DFT results

Task: estimate the PBEsol+SOC result for Ta₃V₃SiGe₂ (#189).
Answer: total magnetic moment per atom 0.3 μB/atom

Q: What does PBEsol give for a neutral palladium-site vacancy (VPd) (site 5 of 5) in MnPd₁₄Ga (#123) (32-site supercell, all Δμ = 0 relative to the elemental phases)?
A: The formation energy E_f is 1.4 eV.